formula & space group & case & method & remark & result \\
\hline
Au₃AsS₄ & No. 31 & - & hybrid DFT (HSE06) & doubtful: it relaxed to a cell whose proportions differ from the given one's by over 8% & ΔE_f 0.03 eV atom⁻¹ \\
Sc₂P & No. 129 & - & hybrid DFT (HSE06) & - & bulk modulus B_0 100 GPa \\
NaBHfO₄ & No. 82 & - & DFT (r2SCAN) & - & cell volume per atom 13.6 A^3/atom \\
In3Ga2AsSb4 & R3m & -0.75% uniaxial strain along [0001] & DFT-PBEsol & - & cell volume per atom 30.8 A^3/atom \\
Zr₃Li & No. 63 & - & DFT (r2SCAN) & without LO-TO splitting & highest optical phonon frequency at Γ 350 cm^-1 \\
monoclinic Cu2SiS3 & Cc & +1.8% shear strain between [010] and [100] & hybrid DFT (HSE06) & - & min. optical phonon freq. at Γ (imag. as negative) 64.11 cm^-1 \\
Sc3GeSe2 & Immm & -3% uniaxial strain along [100] & DFT-PBEsol & - & cell volume per atom 19.6 A^3/atom \\
β-GaS & P63/mmc & +2.4% shear strain between [1-100] and [0001] & rVV10 & - & min. optical phonon freq. at Γ (imag. as negative) 22.27 cm^-1 \\
Ni₂LaMgAs₂ & No. 164 & - & DFT-PBEsol & - & basal-plane resistivity scaling figure of merit (ρ_0λ) 17.06 10⁻¹⁶ Ω m²; bulk resistivity × MFP, c direction 14.16 10⁻¹⁶ Ω m²; Poisson's ratio (Voigt–Reuss–Hill average) 0.285; v_L (polycrystal) 5.160 km s⁻¹; aggregate shear-wave velocity V_S 2.831 km s⁻¹; Debye characteristic temperature from elastic data 366.3 K \\
Cu₂ScLa & No. 123 & on the lattice of LaScZn2 & DFT-PBEsol & - & DOS within ~0.2 eV of E_F 0.948 states/eV per atom; Fermi velocity averaged over the Fermi surface 3.618 10⁵ m/s; direction-averaged ω_p 4.559 eV; ω_p (basal plane) 4.886 eV; free-carrier plasma energy in the c direction 3.820 eV; mean ρ_0 × λ over crystal directions 10.78 10⁻¹⁶ Ω m² \\
SnMgTeO₆ & No. 149 & - & hybrid DFT (HSE06) & - & theoretical VBM–CBM gap 4.01 eV \\
Ni2In3 & P-3m1 & +2% biaxial strain in the (11-20) plane & hybrid DFT (HSE06) & doubtful & strain energy 7.456 meV per atom \\